DFT results

## B2CS (No. 122), C_S, optimal growth conditions for forming the defect
r2SCAN with HSE06 band edges results
formation energy with Fermi level at valence band top (charge -2): 3.92 eV

## LiSr2Fe2N3 (1 1 0) (No. 15), FeN-terminated, with Sr beneath
r²SCAN results
empty surface states below conduction bottom: 0.16 eV
tensile surface stress averaged over directions: 0.1 N/m

## Na3Tm2InSe6 (C2/m), Se vacancy, site 8j at 0.24 0.34 0.73, in the growth that favours it most
r2SCAN+rVV10 with HSE06 band edges results
remark: further charges may be stable
formation energy with Fermi level at valence band top (charge +2): -0.66 eV
formation energy with Fermi level at valence band top (charge +1): 0.78 eV
formation energy with Fermi level at valence band top (charge 0): 1.89 eV

## RbH2I3O9 (P1), Cl on O's site, site 1a at 0.0 0.58 0.06, in equilibrium with the phases into which the crystal would decompose
r2SCAN with HSE06 band edges results
formation energy with Fermi level in mid gap: 2.55 eV